Simulation summary

| Compound | System | Functional | Remark | ⁶⁷Zn quadrupole coupling constant (C_Q) [MHz] |
|---|---|---|---|---|
| a-InGaZnO₄ | Zn atom (bonded to 4 O at 1.86 to 2.12 Å), quenched sample no. 1, free of defects | LAK on r2SCAN geometries | such values missed their lab check; a learned potential made the glass | -26.9 |